First-principles data

We ran HSE on Ba2Sr4ZrO8 (I4/mmm) (remark: doubtful: it includes the strain energy of another functional's geometry) and found that its alloy formation enthalpy from the Fm-3m parent compounds Sr6ZrO8 and Ba6ZrO8 is 33.61 meV/atom.